DFT results

formula	space group	system	method	remark	electron effective mass m* [m0]
ZrSnS4 (zirconium tin sulfide)	C2/m	-	HISS	doubtful: differences from other cells or methods may come from unequal k-meshes, smearings or other settings	0.80
BeZnSi2As4	I-4	-	GAM	doubtful	0.25
ordered Mg0.75Zn0.25CN2	C2	-	HSE06	-	0.74
BaSrCa2Sb2O	I4mm	-	MS0	-	0.21
ordered AuAl0.5Ga0.5S2	I222	-	r2SCAN+D3(BJ)	-	0.36
Rb2SnBrCl5	I4mm	-	PBEsol	-	0.44
GeI2	P6_3mc	-	MS0	-	0.32
Sc4SiGeO10	I-4m2	-	PBEsol	-	0.69
ordered Cs0.5K0.5TiO6I	C2	-	LDA	-	0.76
ordered Cs0.5Rb0.5LiCdTe2	C222	-	MS-PBEl	-	0.20
AuInTe2 (gold indium telluride)	P2_1	-	r2SCAN	-	0.29
ordered Mg0.25Cd0.75Te0.125S0.125Se0.75	P1	-	r2SCAN	-	0.14
ordered InP0.25As0.5Sb0.25	I-42m	-	r2SCAN+D3(BJ)	doubtful: the gap is so narrow that the bands may be inverted	0.02
ordered Cu2Si0.5Ge0.5Se3	Cm	-	AK13	-	0.19
Ba5BiSbO2	Cm	-	r2SCAN	-	0.81
intermetallic BaMg2Bi2	I4/mmm	-	AM05	doubtful: the gap is so narrow that the bands may be inverted	0.26
Cs2SbOF5	I4mm	-	PBEsol+D3(BJ)	-	0.98
ordered In0.2Al0.8As0.8Sb0.2	R3m	-	PBEsol	-	0.08
ordered In0.5Ga0.5S0.75Se0.25	Cm	-	SCAN	-	0.19
HfSn2GeO8	Cmmm	-	PBEsol	-	0.27
SrCa2V2O8 (strontium calcium vanadium oxide)	C2/m	-	vdW-DF3-opt2	-	1.92
Al2S3 (aluminum sulfide)	Cmc2_1	-	optB88-vdW	-	0.59
Cu2HfS3 (copper hafnium sulfide)	C2/m	-	LDA	-	0.87
AlGaTiO5	Cmc21	-	r2SCAN	-	2.80
ordered W0.4Mo0.6SSe	Cm	-	vdW-DF2	doubtful	0.68
Mo3S2Se4	Cm	-	rev-vdW-DF2	doubtful	0.62
Rb2ZnAsH	P21/m	-	BEEF-vdW	-	0.36
ScSeCl	Pmmn	2D sheet, 3 ML	rVV10	doubtful	2.64
Sr2SbBr	I4_1/amd	-	PBEsol	doubtful	0.36
AlGeO3	P-31m	-	rSCAN	-	0.42
Cs2PdSe2 (cesium palladium selenide)	Pbam	-	vdW-DF3-opt1	-	0.72
Ba2MgS2I2	I4/mmm	-	vdW-DF3-opt1	-	0.49